PET-OMat-S (machine-learned potential) gives VCu7 [Fm-3m] a longitudinal sound speed in the polycrystalline material of 4.727 km/s, a speed of sound (shear waves, polycrystal) of 2.295 km/s and a θD from the mean sound velocity of 332.3 K.

PBEsol predicts that AcLaTl2Se3S [Pm, no. 6] has a longitudinal sound speed in the polycrystalline material of 3.044 km/s, a speed of sound (shear waves, polycrystal) of 1.684 km/s and a θD from the mean sound velocity of 177.4 K.

SevenNet-0+D3(BJ) (machine-learned potential) gives ScNbO4 [F-43m, no. 216] a longitudinal sound speed in the polycrystalline material of 6.604 km/s, a speed of sound (shear waves, polycrystal) of 2.211 km/s and a θD from the mean sound velocity of 244.0 K.

PBEsol gives LT-TiPtGe a longitudinal sound speed in the polycrystalline material of 5.015 km/s, a speed of sound (shear waves, polycrystal) of 2.526 km/s and a θD from the mean sound velocity of 326.2 K.